Calculated properties

formula  case  functional  remark  result
amorphous HfO2 with 6.7 OH per nm²  recoil ejection of O from the surface, kick along the outward normal to the O atom, which has 3 O-Hf bonds to the surface and lies 3.17 Å below the highest atom, 1.19 nm² cell at 0 K  HSE06 on r²SCAN geometries  not checked against measurements; a learned potential made the glass  energy cost of removing a neutral oxygen atom with all atomic positions fixed 9.46 eV
Br-substituted H:Si(100)-(2×1) (1.7 Br/nm² replacing H, originally one H per dimer atom)  recoil ejection of SiBr from the surface, SiBr group with 3 Si–Si bonds to the solid and its Si at 2.08 Å below the outermost atom, launched as a whole along the outward normal, 1.18 nm² surface cell, T = 0 K  DFT-r2SCAN  this method missed its lab check on differences between elements' cohesive energies  frozen-fragment dissociation energy for loss of neutral SiBr 6.41 eV